DFT results

* FePd3Pt5 [Imm2], spins alternating (001) planes: r2SCAN total magnetic moment per atom 0.00 μB per atom
* Au6Pd2Cr [C2/m, No. 12]: MS-PBEl total magnetic moment per atom 0.44 μB per atom